Simulation summary

compound	symmetry	system	method	remark	result
Np₄SO₃	Pm3̄m	Se_S, site fraction 1/4	PET-OMat-S (machine-learned potential)	-	energy of substitution 2.3 eV
Mg₃Ga₂Al	-	(010) thin film, t_film ≈ 7 Å, surface ∥ parent {001}_tet	HSE12+SOC	-	workfunction 3.6 eV
(010)-oriented Mg₂CdZnO₄ surface	Cm	8.3 Å thin film	optPBE-vdW	-	calculated direct band gap 1.655 eV
Ru₂IrNiAl₄	R3̄m	neutral Ir_Al (8-fold site), 32 atoms per supercell	BLYP	-	electronic density of states near the Fermi level (within about 0.4 eV) 0.360 states/eV per atom
TiPtSi	Pnma	Zr_Ti, site fraction 1/8	r2SCAN meta-GGA	-	a-axis lattice constant 6.393 Å; lattice parameter b 3.808 Å; lattice parameter c 7.374 Å; ⟨dNN⟩ (dopant site, 15-fold coordination) 2.986 Å; volume change per atom 1.424 %
Pt₅AlSi	P4/mmm	Zn_Al, site fraction 1/4	SOGGA11	-	electronic density of states near the Fermi level (within about 0.4 eV) 0.497 states/eV per atom
(010)-oriented RhPt₂Ge₄ surface	C2/m	6.7 Å thin film	r2SCAN meta-GGA	-	electronic density of states near the Fermi level (within about 0.2 eV) 0.436 states/eV per atom
ordered Ni₂Ge₀.₅Si₀.₅	P4mm	neutral V_Si, 24-atom supercell, referenced to the pure elements	HSE06 hybrid DFT	doubtful: it includes the strain energy of another functional's geometry	E_f 3.4 eV
SrPt₂Zn₃	P6/mmm	Zr_Sr, site fraction 1/6	r2SCAN meta-GGA	-	energy of substitution 0.6 eV
(110)-oriented Li₂CaI₄ surface	C2/m	8.6 Å thin film	HSE06 hybrid DFT	-	surface formation energy 0.2 J m⁻²
CoNi₇	P6̄m2	neutral Cᵢ, 24 atoms per supercell	DFT (PBEsol)	doubtful	M_tot per cell 15.66 Bohr magnetons
(100)-oriented CaFeNiSi₂ surface	I4̄m2	5.8 Å thin film	HSE06 hybrid DFT	-	net spin moment 0.5 Bohr magnetons per atom
Ga₃Al₄P₇	R3	neutral Alᵢ, 28-atom supercell, referenced to the pure elements	PBEsol+D3(BJ)	doubtful: it includes the strain energy of another functional's geometry	E_f 3.3 eV
(112̄0)-oriented InGa₄Bi surface	P6/mmm	7.1 Å thin film	PBEsol+D3	doubtful: it includes the strain energy of another functional's geometry	surface formation energy 0.6 J m⁻²
(100)-oriented ScPd₂Cu surface	I4/mmm	8.0 Å thin film	HSE06 hybrid DFT	-	calculated E_gap 0.0 eV
AgGe₂AsP₂	Cc	-	SevenNet-0 (machine-learned potential)	-	formation energy from the elements 0.0 eV/atom